DFT (PBEsol) gives AlGaMo4C2 (P-6m2) an enthalpy of formation of -0.21 eV/atom.
r2SCAN meta-GGA predicts that Sn8AuPd (C222) (remark: doubtful: it includes the strain energy of another functional's geometry) has an enthalpy of formation of -0.06 eV/atom.